- •Si≡Si3 defect near the HfO2/Si(001) interface, 0.6 Å into the Si from interface 1, the upper (001) face of Si against HfO2, total charge 0, reaction: Si-F + H2O → Si-OH + HF: RPBE (remark: one path at one site in one model; the bonds that change differ from those named; an end point may not be fully relaxed; the path dips below its end; not checked against measurements) relative energy of the final state (zero = neutral passivated site alone + H2O gas) 1.11 eV
- O3≡Si• dangling bond near the SiO2/Si0.5Ge0.5(001) interface, with the Si0.5Ge0.5 pseudomorphically strained to Si, 3.6 Å into the amorphous SiO2 from interface 2, total charge 0, reaction: Si-H + H2O → Si-OH + H2: HISS (remark: one path at one site in one model; an end point may not be fully relaxed; the products have a lower arrangement; not checked against measurements) relative energy of the final state (zero = neutral passivated site alone + H2O gas) -0.59 eV